MgHgGe2As4 (I-4); PBEsol; compression modulus 58 GPa
HgCu2SiSe2Te2 (Fmm2, orthorhombic); PBEsol; DOS near E_F (about ±0.2 eV) 0.070 states/eV per atom; Hill-averaged shear modulus G_H 22.96 GPa; Hill-averaged Young's modulus 61.22 GPa; ν_VRH 0.333; speed of sound (longitudinal, polycrystalline) 3.764 km s⁻¹; polycrystalline transverse sound velocity 1.883 km s⁻¹
Pt5Cu4 (I4/mmm); MACE-MPA-0 (machine-learned potential); ΔH_f -0.11 eV atom⁻¹
zinc-blende AlAs (F-43m); DSH; computed E_g^dir 3.084 eV; vs observed: smallest direct gap 3.0 eV (zincblende)
tantalum phosphide (Cmcm, orthorhombic); AM05; DOS near E_F (about ±0.2 eV) 0.460 states/eV per atom; average Fermi velocity 4.648 10⁵ m/s
In2Cd2Ag2TeSe5 (P1, triclinic); HSE06; computed E_g^dir 0.764 eV
AgRbBr2 (R-3m, rhombohedral); HSE06; ΔH_f -1.19 eV atom⁻¹
AlGaCdSTe2Se (P1, triclinic); r2SCAN; mean electronic dielectric constant ε_∞ 6.629; directionally averaged long-wavelength refractive index 2.575
Mn2SnS4 (Cmmm), +0.75% shear strain between [010] and [100]; LDA; DOS near E_F (about ±0.2 eV) 0.154 states/eV per atom; largest atomic spin magnetic moment 4.326 Bohr magnetons; E(ε) − E(0) 0.131 meV atom⁻¹; tangential stress 0.313 GPa
CaMg3O4 (Pmmm, orthorhombic); r²SCAN-L; cell volume per atom 10.5 Å3/atom
ZnPt3CaSr (R3m, rhombohedral), P = 10 GPa; PET-OMAD-S (machine-learned potential) (remark: without LO-TO splitting); highest Γ-point phonon frequency 275 cm-1
Ga4BP5 (R3m, rhombohedral); r2SCAN; ΔH_f -0.36 eV atom⁻¹
Sn2CdMgP2As2 (P1, triclinic), uniaxially strained by +1.5% along [100]; LDA; computed E_gap 0.26 eV
Al2InPN2 (P3m1, trigonal); WC; computed E_gap 0.00 eV
Sn3GeO8 (P-4m2), -1% biaxial strain in the (110) plane; r2SCAN; static dielectric constant 15.5
Ag2ZrY (Amm2, orthorhombic); PET-MAD-S 1.6 (machine-learned potential); Hill-averaged shear modulus G_H 19.92 GPa; Hill-averaged Young's modulus 55.22 GPa; ν_VRH 0.386; speed of sound (longitudinal, polycrystalline) 3.803 km s⁻¹; polycrystalline transverse sound velocity 1.637 km s⁻¹; elastic-constant Debye temperature T_D 196.2 K
Ba2KSbO (P4/mmm, tetragonal); r2SCAN; cell volume per atom 30.8 Å3/atom
SiGe5O12 (P1, triclinic); r2SCAN; ΔH_f -1.96 eV atom⁻¹
Rb2GeCl2Br4 (C2/m, monoclinic); r2SCAN; ΔH_f -1.45 eV atom⁻¹
AlBAs2 (R3m, rhombohedral); PBEsol0; computed E_g^dir 1.925 eV
Cu4S3O (I-42m); r2SCAN; cell volume per atom 15.7 Å3/atom
HfCoCuAl (Pmm2); r2SCAN; cell volume per atom 14.3 Å3/atom
ScKTe2 (P6_3/mmc, hexagonal); MACE-MPA-0 (machine-learned potential); lowest q = 0 optical phonon frequency ν_opt (minus sign if imaginary) 27.39 cm-1
BeS (P-3m1); LDA (remark: doubtful: it includes the strain energy of another functional's geometry); total energy per atom referenced to the wurtzite (B4) structure 131.8 meV atom⁻¹